DFT results

RPBE run on tungsten at the Σ13 (314̄0)[0001] symmetric tilt boundary of hexagonal close-packed Ru, A = 0.83 nm² per solute (remark: the same calculation in r2SCAN missed its lab check) finished: lowest segregation energy, referenced to a substitutional site in bulk Ru (negative values favour segregation) = -0.30 eV